O at the coincidence interface of Ru(0001) with TiN(001) (one solute atom per 1.01 nm², matched at 16:11 surface cells, rotated by 4.3°, TiN strained by 3.1% and -0.2%) was studied in r2SCAN (remark: not checked against measurements; an idealized interface, with no sites tried inside the TiN), where its free-surface segregation energy from an interstitial site in bulk Ru (negative if bound), solute on the TiN fracture surface equals -4.33 eV.
Within r2SCAN, N at the (11-22)[1-100] symmetric tilt grain boundary in hcp Ru (one solute atom per 0.95 nm²) (remark: not checked against measurements; the host has moments that may be an artifact) is found to have an interstitial-solute surface segregation energy, bulk Ru reference, as-cleaved solute position (negative for favorable segregation) of -2.79 eV.
C at the coincidence-site interface formed by Ru(0001) and WC-structure TaN(0001) with N termination (A = 1.01 nm² per solute, coincidence lattice of 16:13 surface meshes, azimuthal rotation 13.9°, TaN strained by 2.2% and 2.2%) was studied in r2SCAN (remark: not checked against measurements; an idealized interface, with no sites tried inside the TaN; the fracture surfaces are metastable), where its free-surface segregation energy from an interstitial site in bulk Ru (negative if bound), solute on the TaN fracture surface equals -0.38 eV.
Within r2SCAN+rVV10, C impurity at the coincidence-matched Ru(0001)/bilayer-graphene heterointerface (one solute atom in 0.82 nm², cells matched 13:16 at the surfaces, in-plane twist 13.9°, graphene strains -1% and -1%) (remark: not checked against measurements; an idealized interface, with no sites tried inside the graphene; may not be fully relaxed) is found to have a free-surface segregation energy from an interstitial site in bulk Ru (negative if bound) (solute on the graphene fracture surface) of 4.85 eV.
Within r2SCAN, N dopant at the coincident-lattice interphase boundary between Ru(0001) and body-centred cubic Ta(110) (0.76 nm² of interface per solute atom, supercell with 6:5 surface cells, rotation angle 19.5°, in-plane strains in Ta of 0.2% and -1.8%) (remark: not checked against measurements; an idealized interface, with no sites tried inside the Ta; the conductor would break within itself first) is found to have an E_seg,FS (interstitial site in bulk Ru, solute on the Ru fracture surface, negative if favourable) of -3.07 eV.